Computed values

Sb$_{Te}$ in Zn$_{3}$MgSe$_{3}$Te (space group P3m1) (1 out of 4) was studied in DFT-HSE06 (remark: doubtful: it includes the strain energy of another functional's geometry), where its substitutional energy equals 1.8 eV. Bi$_{Te}$ (site 4 of 4) in ReMo$_{2}$NbTe$_{8}$ (space group Pmm2) (1 out of 32) was studied in r2SCAN-L (remark: doubtful: it includes the strain energy of another functional's geometry), where its substitutional energy equals 1.5 eV. Ti$_{Sc}$ (site 3 of 3) in InSc$_{3}$N$_{4}$ (space group Cmmm) (1 out of 12) was studied in DFT-r2SCAN, where its substitutional energy equals 1.0 eV. Within r2SCAN+rVV10, Te$_{Cl}$ in Rb$_{2}$GeCl$_{4}$Br$_{2}$ (space group I4/mmm) (1 out of 16) is found to have a substitutional energy of 2.9 eV. Cd$_{Sc}$ in Sc$_{2}$BaTe$_{4}$ (space group Cmcm) (1 out of 8) was studied in PET-OMAD-S+D3(BJ) (machine-learned potential), where its substitutional energy equals 3.0 eV. Within optB88-vdW, Ga$_{Ge}$ in Rh$_{5}$Mg$_{2}$B$_{2}$Ge (space group P4/mbm) (1 out of 4) (remark: doubtful: it includes the strain energy of another functional's geometry) is found to have a substitutional energy of -0.4 eV. Lu$_{Sc}$ (4-fold site) in AgSc$_{5}$Se$_{8}$ (space group I$\bar{4}$m2) (1 out of 10) was studied in DFT-PBEsol, where its substitutional energy equals -0.1 eV. Within DFT-r2SCAN, Ca substituting for Pt in Pt2Si (space group I4/mmm) (1 in 16) is found to have a substitutional energy of 2.0 eV.